First-principles data

Task: estimate the PET-OMat-S (machine-learned potential) result for Al5 Co2 Pt1 in I4/mmm.
Answer: elastic constant C44 59.11 GPa, Poisson's ratio (Hill average) 0.311, longitudinal speed of sound in a polycrystal 5.737 km/s, transverse speed of sound in a polycrystal 3.002 km/s and elastic Debye temperature 420.5 K

Task: estimate the r²SCAN+rVV10 result for C3 Ge4 Si1 in Pmm2 (8 GPa).
Answer: longest distance from Si to its first shell of neighbours 1.921 Å and change in volume -16.65 %

Task: estimate the GGA-PBEsol result for Al4 Co1 Ru5 in P4/mmm.
Answer: calculated band gap 0.00 eV

Task: estimate the MACE-MPA-0+D3(BJ) (machine-learned potential) result for Al1 Na2 Ni1 O4 in P2/m (remark: not the ground state).
Answer: volume 9.7 Å³ per atom

Task: estimate the GGA-PBEsol result for Co1 Pb2 in Fddd (lattice parameters set to CoIn2 values).
Answer: density of states within about 0.4 eV of the Fermi level 0.700 states/eV per atom

Task: estimate the HSE result for Hg2 Se7 Zn5 in R3m.
Answer: calculated band gap 1.05 eV

Task: estimate the r²SCAN result for Co1 Ge1 Ti1 in P-62m (remark: doubtful: it relaxed to a cell whose proportions differ from the given one's by over 8%).
Answer: elastic constant C13 142.7 GPa, elastic constant C33 205.7 GPa, elastic constant C44 126.0 GPa, largest spin moment on one atom 1.392 μB, Poisson's ratio (Hill average) 0.279 and longitudinal speed of sound in a polycrystal 6.215 km/s

Q: What does HSE12 give for Cl5 Li1 Sn2 in P1?
A: The calculated band gap is 3.52 eV.

Q: What does GGA-PBEsol give for F6 Na1 Sb1 in Fm-3m (remark: without LO-TO splitting)?
A: The top optical phonon is 649 cm⁻¹.

Q: What does r²SCAN give for Cs3 F6 Lu1 in Fm-3m (remark: doubtful)?
A: The hole mass (harmonic mean over directions) is 5.120 m_e.

Task: estimate the optB88-vdW result for ZrTiSe2S2 in P2/m (+0.75% biaxial strain in the (100) plane).
Answer: calculated band gap 0.18 eV

Q: What does r²SCAN50 give for Cl4 Mo1 O1 Tl1 in C2 (+3% uniaxial deformation along [001])?
A: The net moment is 0.14 μB per atom.